Simulation summary

Ir(hfac)(CO)2 adsorbed on Ir(211) precovered with 1.1 hfac per nm², 1.82 nm² cell, hfac: hexafluoroacetylacetonate | optB88-vdW//rev-vdW-DF2 (remark: the same calculation in rev-vdW-DF2 missed its lab check on clean surfaces; an adsorbed state may be short-lived) | ΔΔE_ads vs. clean surface (positive = weaker binding) 0.13 eV
amorphous In-Zn-O with In:Zn = 1:2, O vacancy with one H 3.9 Å away (charge 0; as H on metal; the missing O was bonded to 1 In and 3 Zn; the metals nearest to the vacant site are In at 1.9 Å, Zn at 1.9 Å, In at 2.4 Å, In at 2.6 Å and Zn at 3.2 Å) | HSE06 (remark: not checked against measurements; a learned potential made the glass; it may ionize in a larger cell) | excess energy over the mean of the next higher and next lower charge states (positive means never the ground state) 1.15 eV
GeS2 glass, one Xe atom, at the bottleneck in one periodic cell, closest contact 3.29 Å between Xe of the gas and S of the glass, opening centred 1.48 Å from the nearest atom of the undisturbed structure | r2SCAN+rVV10 (remark: a learned potential made the glass; the barrier is only a lower bound for its path; the top is approximate, as no saddle converged) | hop length 2.2 Å | max net atomic shift over the hop (glass atoms only) 1.1 Å | single-hop migration barrier from the shallower site (coarser settings) 0.01 eV | activation energy for that single hop out of the deeper well (coarser computational settings) 0.16 eV
monoclinic zirconium(IV) oxide, Pd_Zr, charge -1, spin 1/2, about C1 symmetry, nucleus: O with 1 Pd at 1.97 Å and 2 Zr at 2.03 to 2.13 Å, 1.97 Å from the atom with the most spin | HSE06 | ¹⁷O HFC principal value A_ii (lowest in magnitude) -9.61 MHz | oxygen-17 hyperfine interaction tensor eigenvalue with the middle absolute value -9.97 MHz | largest-magnitude principal value of the ¹⁷O hyperfine tensor -20.3 MHz | core-polarisation term of the isotropic ¹⁷O HFCC 2.14 MHz
amorphous Ga-Zn-O with Ga:Zn = 1:5, random O atom, without defects | LAK with a full core hole on r2SCAN geometries (remark: such values missed their lab check; a learned potential made the glass) | mean E_onset at the O K edge (22 sites bonded to 1 Ga + 3 Zn, threshold 0.25 Mb, broadening 1 eV, calibrated to expt. ZnO peak) 532.33 eV | mean O K-edge NEXAFS onset of the 24 sites having 4 Zn as bonded neighbours (threshold of 0.25 Mb, spectra broadened by 1 eV and calibrated to the experimental peak of ZnO) 531.98 eV | O K-edge XAS centroid (528–548 eV, 1 eV broadening, calibrated to the measured ZnO peak, averaged over 56 sites) 538.55 eV | O K-edge XANES centroid energy (min. of 56 sites, range 528–548 eV, broadening 1 eV, calibrated to the expt. ZnO peak) 538.16 eV | center of gravity of the O K-edge absorption spectrum between 528 and 548 eV (broadened by 1 eV, calibrated against the measured peak of ZnO, highest of 56 sites) 539.10 eV | 1-standard-deviation spread in the center of gravity of the O K-edge absorption spectrum over 56 sites 0.22 eV
Y2Si2O7 glass, one H2 molecule, at one cell's bottleneck, in a ring of 3 Y and 3 O atoms, centred 1.86 Å from the nearest atom of the undisturbed glass, closest contact H to O 1.86 Å | r2SCAN on r2SCAN+rVV10 geometries (remark: not checked against measurements; a learned potential made the glass; bonds of the glass change; a lower path may be missing) | permeation activation energy E_P (maximum along the most favorable pathway through the glass, measured from the free gas) 1.52 eV | diffusion activation energy E_D (maximum along the most favourable pathway through the glass, measured from the most stable site) 1.49 eV
β-gallium sesquioxide, C_O, charge -1, spin 1/2, on the O site with 3 Ga at a mean 1.87 Å, about Cs symmetry, nucleus: C with 3 Ga at 1.87 to 1.90 Å, part of the defect and with the most spin | HSE06 | smallest-magnitude principal value of the ¹³C hyperfine tensor 12.1 MHz | ¹³C hyperfine tensor eigenvalue with the second-largest absolute value 12.3 MHz | principal ¹³C hyperfine coupling constant of largest magnitude 221 MHz | core polarisation term of the ¹³C isotropic HFCC -80.7 MHz
ZrSiO4 (zirconium(IV) silicate) (No. 141), F_O–V_Zr pair, charge 0, spin 1/2, about C1 symmetry, nucleus: O with 1 Si at 1.63 Å and 2 Zr at 2.13 to 2.29 Å, 2.84 Å from the atom with the most spin | PBEsol on HSE06 geometries (remark: this charge is never the stable one) | Fermi contact hyperfine coupling a_iso of ¹⁷O -2.73 MHz | uniaxial hyperfine constant b of the oxygen-17 nucleus (A∥ = a + 2b) -5.30 MHz | atomic spin population (Voronoi partitioning) 0.032 electrons
dehydrated a-SiO2 surface carrying free OH groups (1.4 per nm²) alongside strained, exposed Si atoms, C atom (bonded to H, 2 C and Zr; one of 5 alike) of intact adsorbed ZrCp(NMe2)3, adsorbed at a surface density of 0.69 × 10¹⁴ per cm² | r2SCAN ΔSCF on r2SCAN+rVV10 geometries (remark: not checked against measurements; one small patch, and a learned potential made the glass; the surface is metastable, as it has a lower form; partly dissociated, with a bond stretched by over 18%; at best metastable, as a reacted form is lower) | core-level C 1s binding-energy shift relative to C bonded to H, 2 C and Zr in gaseous ZrCp(NMe2)3 1.34 eV | initial-state part of the C 1s shift (relative to C bonded to H, 2 C and Zr in gaseous ZrCp(NMe2)3) 1.91 eV | final-state (screening) part of the C 1s shift (relative to C bonded to H, 2 C and Zr in gaseous ZrCp(NMe2)3) -0.57 eV
RuTi (No. 221), vacancy-assisted Hf migration, substitutional on the Ti site, paired with V_Ti | r²SCAN (remark: not checked against measurements) | solute–vacancy binding energy (positive = attractive) 0.12 eV
the reaction Mo((CH3)3CN)2(N(CH3)2)2* → Mo(CH3C(CH2)(CH3)N)((CH3)3CN)(N(CH3)2)2* + H* on Mo(110) precovered with 5.7 CH3 per nm², 1.75 nm² cell | harmonic transition-state theory on r2SCAN+rVV10//rev-vdW-DF2 (remark: the same calculation in rev-vdW-DF2 missed its lab check on clean surfaces' barriers; getting through the layer probably has a higher barrier; may be too fast, as any rise to the separated fragments isn't counted) | log10 k_f(200 °C) in s⁻¹ -0.1 | log10 k_f(300 °C) in s⁻¹ 0.9 | log10 k_f(400 °C) in s⁻¹ 1.6 | log10(s_r) at 300 °C, with s_r the reactive sticking coefficient without blocking by the layer -9.9
AlH(CH3)* on Al/Sc-terminated Al3Sc(111) bearing 2.5 pre-adsorbed N,N′-dimethylacetamidinate (Me-amd) ligands per nm², 2.03 nm² cell, Me-amd: N,N'-dimethylacetamidinate | optB88-vdW//rev-vdW-DF2 (remark: the same calculation in rev-vdW-DF2 missed its lab check on clean surfaces; an adsorbed state may be short-lived; the clean surface's cell may differ in width) | ΔΔE_ads vs. clean surface (positive = weaker binding) 0.11 eV